{"compound": "gas-phase reaction HfCpCl3 + cyclo[CH2SiH2CH2SiH2] → Hf(CH2SiH2CH2SiH2Cl)CpCl2", "system": "second reactant: a molecular model of a carbosilane ring of two Si; surface modeled: a low-k organosilicate", "method": "ωB97X-D3(BJ)", "remark": "another of the model's groups binds in the highest saddle, which may lie too low", "entropy of activation at 298 K with respect to the free reactants (singlet channel, 1 bar standard state) [J/(mol K)]": -206.5, "ZPE contribution to ΔH‡ relative to the separated reactants on the singlet surface [kJ mol⁻¹]": 6.7}
{"compound": "homogeneous gas-phase silylation step MoF6 + Si2H6 → Mo(SiH3)F5 + SiH3F", "method": "ωB97X-D3(BJ)", "entropy of activation at 298 K with respect to the free reactants (singlet channel, 1 bar standard state) [J/(mol K)]": -166.4, "ZPE contribution to ΔH‡ relative to the separated reactants on the singlet surface [kJ mol⁻¹]": 11.8}